According to r2SCAN+rVV10, La₆CBi₂ (Fm3̄m) has a magnetisation of 0.13 T.